DFT results

At the DFT-PBEsol level, ordered Hf₀.₅Zr₀.₅O₂ in #166 shows a directionally averaged hole effective mass (harmonic mean) of 0.704 m_0.
According to mBJ, In₂YAlN₄ in #40 (remark: doubtful) has a directionally averaged hole effective mass (harmonic mean) of 0.609 m_0.
According to PBE+U, SrAl₂TiO₆ in #123 has a directionally averaged hole effective mass (harmonic mean) of 0.673 m_0.
At the DFT-PBEsol level, a sheet of InGa₅Te₆ (strained +2.4% along both in-plane axes) shows a directionally averaged hole effective mass (harmonic mean) of 0.367 m_0, a strain energy Es of 7.198 meV atom⁻¹ and a mean in-plane stress (σxx + σyy)/2 (negative in compression) of 1.188 N/m.
At the DFT-PBE level, a sheet of AgP₂BiSe₆ (strained -1.5% along both in-plane axes) shows a directionally averaged hole effective mass (harmonic mean) of 1.166 m_0, a strain energy Es of 2.899 meV atom⁻¹ and a mean in-plane stress (σxx + σyy)/2 (negative in compression) of -0.818 N/m.
According to GLLB-SC, Rb₂S₃ in #36 has a directionally averaged hole effective mass (harmonic mean) of 3.557 m_0.
At the r2SCAN+D4 level, ordered In₀.₂₅Ga₀.₂₅Al₀.₅Sb in #25 shows a directionally averaged hole effective mass (harmonic mean) of 0.133 m_0.
According to PBE+D3(BJ), ordered In₀.₁₂₅Ga₀.₈₇₅Se₀.₈₇₅S₀.₁₂₅ in #156 has a directionally averaged hole effective mass (harmonic mean) of 0.227 m_0.
According to DFT-PBEsol, Mg3Zn4S3Se4 in Imm2 (-4.5% biaxial strain in the (001) plane) has a directionally averaged hole effective mass (harmonic mean) of 0.427 m_0, a strain energy Es of 21.53 meV atom⁻¹ and an average in-plane stress (tensile positive) of -3.515 GPa.
According to DFT-PBEsol, a sheet of MoSeTe has a directionally averaged hole effective mass (harmonic mean) of 0.712 m_0.
According to DFT-PBE, InPS₄ in #82 (at a pressure of 3 GPa) has a directionally averaged hole effective mass (harmonic mean) of 0.785 m_0.
At the DFT-PBE level, In2AlBN4 in Cm (remark: doubtful) shows a directionally averaged hole effective mass (harmonic mean) of 1.277 m_0.
At the PBEsol+D3(BJ) level, ordered In₀.₇₅Al₀.₂₅N in #6 (biaxially strained by +3% in the (001) plane) (remark: doubtful: the gap is so narrow that the bands may be inverted) shows a directionally averaged hole effective mass (harmonic mean) of 0.141 m_0.
According to PW91, Ba2ZrTiO6 in P4/mmm (at 4 GPa) (remark: doubtful) has a directionally averaged hole effective mass (harmonic mean) of 1.202 m_0.
At the DFT-PBEsol level, SrPbTi2O6 in I-42m (-0.5% biaxial strain in the (001) plane) shows a directionally averaged hole effective mass (harmonic mean) of 0.989 m_0, a strain energy Es of 0.690 meV atom⁻¹ and an average in-plane stress (tensile positive) of -1.584 GPa.
According to PBE+D3(BJ), ordered Hf₀.₅Zr₀.₅Cl₄ in #2 (biaxially strained by -1.2% in the (100) plane) (remark: doubtful) has a directionally averaged hole effective mass (harmonic mean) of 1.785 m_0.